First-principles data

HfSeS (P-3m1), +3% biaxial strain in the (0001) plane / LDA / average electron effective mass 0.53 m0
Ge3Hf3N8 (P-6) / r2SCAN / average electron effective mass 0.33 m0
Ge2SSe (Pmn2_1) / rVV10 (remark: doubtful) / average electron effective mass 0.32 m0
K2HF (P4/mmm) / PBEsol (remark: doubtful) / average electron effective mass 0.73 m0
GeSi7 (R3m) / PBE / average electron effective mass 0.27 m0
Sn2ZrHfS8 (C2/m), uniaxial strain ∥ [010]: +0.5% / r2SCAN / average electron effective mass 0.25 m0
HfSi7C8 (P3m1) / GFN1-xTB (tight binding) (remark: doubtful) / average electron effective mass 5.60 m0
Mg2HgSeTe2 (I-4m2) / PBE / average electron effective mass 0.09 m0
Al6GaPAs6 (Cm) / rSCAN (remark: doubtful) / average electron effective mass 0.33 m0
Sn2BiLiO6 (R3) / PBEsol / average electron effective mass 0.97 m0
W2Mo2S3Se5 (P3m1), -3% biaxial strain in the (0001) plane / LDA / average electron effective mass 0.45 m0
Sn2AlTaO6 (P4/mmm) / PBE (remark: doubtful) / average electron effective mass 0.42 m0
SnTiBa2O6 (P4/mmm), uniaxial strain ∥ [110]: +1.5% / r2SCAN (remark: doubtful) / average electron effective mass 0.74 m0
Al2B2N3As (Pmm2), at the lattice parameters of Al2B2N3P / PBE / average electron effective mass 0.32 m0
SnZrSr2O6 (I4/m) / PBE / average electron effective mass 0.50 m0
CaSrAsI (Pmm2), +1% equibiaxial strain in (001) / r2SCAN / average electron effective mass 0.32 m0
Al2AsSb (R3m) / PBE+D3(BJ) / average electron effective mass 0.10 m0
GeC (P3m1) / LDA / average electron effective mass 0.43 m0
KAs4O6I (P6/mmm), +1.5% equibiaxial strain in (0001) / PBEsol / average electron effective mass 0.36 m0
cubic ZrPbO3 (Pm-3m) / revTPSS / average electron effective mass 0.26 m0
MoSeTe (R3m) / PBE+D3(BJ) / average electron effective mass 0.49 m0
NbYO4 (Cmmm) / LDA / average electron effective mass 0.79 m0
NbLiO3 (C2/m), uniaxial strain ∥ [010]: +0.5% / LDA (remark: doubtful) / average electron effective mass 3.53 m0
MgCd2HgTe4 (Cm), -2.4% uniaxial strain along [001] / PBEsol / average electron effective mass 0.07 m0